Calculated properties

diffusion of the interstitial H along the Σ3 (111)[1-10] symmetric tilt grain boundary in rock-salt TiN was studied in PBEsol (remark: not checked against measurements), where its defect segregation energy, E_seg, from the TiN bulk to the boundary (negative for attraction) equals -1.27 eV.